Calculated properties

| Formula | Symmetry | System | Functional | Remark | Result |
|---|---|---|---|---|---|
| tetragonal Li2RaGeSe4 | I-42m, No. 121 | +1.6% isotropic strain within the (001) plane | PET-MAD-S 1.6 (machine-learned potential) | without LO-TO splitting | top optical phonon 268 cm⁻¹ |
| rhombohedral PtRh | R-3m, No. 166 | - | r²SCAN | - | density of states within about 0.2 eV of the Fermi level 1.658 states/eV per atom; mean Fermi velocity 4.375 10⁵ m/s; Drude plasma energy (mean over directions) 8.758 eV; Drude plasma energy (in the basal plane) 8.563 eV; Drude plasma energy (along c) 9.134 eV; resistivity times mean free path, ρλ (mean over directions) 3.591 10⁻¹⁶ Ω m² |